Calculated properties

r2SCAN+rVV10 gives a phosphorus-for-nitrogen substitution (P_{N}) (next to 1 Y and 5 Zr) in tetragonal Zr2YN3 (I4/mmm) (1 in every 15 substituted) a substitutional energy of 2.5 eV.
PET-MAD-S 1.6 (machine-learned potential) gives an aluminum-for-magnesium substitution (Al_{Mg}) (11-fold site) in hexagonal Mg9Si5 (P63/m) (1 in every 18 substituted) a substitutional energy of 0.9 eV.
DFT (PBEsol) gives a tellurium-for-sulfur substitution (Te_{S}) (site 2 of 3) in wurtzite-stannite CZGeS (Pmn21) (1 in every 16 substituted) a substitutional energy of 1.2 eV.
vdW-DF2 gives a germanium-for-nickel substitution (Ge_{Ni}) in tetragonal Ni2ZrSi2 (I4/mmm) (1 in every 10 substituted) (remark: doubtful: it includes the strain energy of another functional's geometry) a substitutional energy of 2.8 eV.